Computed values

tetragonal ZrTiCu(100) surface (space group I4mm), 9.2-Å-thick slab by r²SCAN => γ_surf 2.14 J/m^2
Zr3Ti2N5 (space group Immm), (010) surface, 8.9 Å film by LDA (remark: doubtful: it includes the strain energy of another functional's geometry) => γ_surf 1.77 J/m^2
orthorhombic TiCuB(001) surface (space group Cmcm), 7.5-Å-thick slab by r²SCAN => γ_surf 2.92 J/m^2
ScZrS (space group P4/nmm), (100) surface, 7.2 Å film by r²SCAN => γ_surf 1.47 J/m^2
trigonal RbMnVCl6(11-20) surface (space group P312), 6.3-Å-thick slab by GGA-PBEsol => γ_surf 0.16 J/m^2
tetragonal Hf2CoN2(001) surface (space group I4/mmm), 5.8-Å-thick slab by r²SCAN (remark: doubtful: the cells may be in different spin or electronic states, so their differences needn't come from the stated change) => γ_surf 1.35 J/m^2
tetragonal MgAg2GeS4(100) surface (space group I-4), 11.3-Å-thick slab by vdW-DF3-opt2 (remark: doubtful: it includes the strain energy of another functional's geometry) => γ_surf 0.69 J/m^2
hexagonal BaGaAl(11-20) surface (space group P-6m2), 17.7-Å-thick slab by SCAN+rVV10 (remark: doubtful: it includes the strain energy of another functional's geometry) => γ_surf 0.97 J/m^2
Zr5Mo (space group P4/mmm), (101) surface, 9.5 Å film by GGA-PBEsol => γ_surf 1.97 J/m^2
orthorhombic TlF3(010) surface (space group Pnma), 7.1-Å-thick slab by r²SCAN => γ_surf 0.29 J/m^2
hexagonal Zr3RhGa5(10-10) surface (space group P-62m), 11.4-Å-thick slab by r²SCAN => γ_surf 1.52 J/m^2
rhombohedral ScPt4Al3(11-20) surface (space group R-3m), 8.6-Å-thick slab by MACE-MPA-0 (machine-learned potential) => γ_surf 1.24 J/m^2
Ga3AlP2Sb2 (space group R3m), (11-20) surface, 10.2 Å film by HSE (remark: doubtful: it includes the strain energy of another functional's geometry) => γ_surf 0.52 J/m^2
V4Al5 (space group I4/mmm), (001) surface, 5.3 Å film by PET-OMat-S (machine-learned potential) => γ_surf 1.78 J/m^2
orthorhombic Ni2CuAl4(010) surface (space group Amm2), 6.9-Å-thick slab by GGA-PBEsol => γ_surf 2.04 J/m^2
NaCdAs (space group Pnma), (001) surface, 8.0 Å film by r2SCAN+rVV10+SOC (remark: doubtful: it includes the strain energy of another functional's geometry) => γ_surf 0.61 J/m^2